{"compound": "AlN(10-10), with one F on each top Al and one H on each top N", "system": "surface N atom (bonded to 4 Al; 2.5 Å below the surface's top heavy atom; one of 6 alike)", "method": "r²SCAN+rVV10", "shortest bond length N-Al [Å]": 1.88, "longest bond length N-Al [Å]": 1.89}